Simulation summary

Crystal & Symmetry & Method & Remark & ΔH_mix relative to V2Co (I4/mcm) and Zr2Co (I4/mcm) [meV/atom] \\
\hline
ZrV3Co2 & Fmm2 & MACE-MPA-0 (machine-learned potential) & doubtful: the cell and its end members may not have kept one structure & 72.23 \\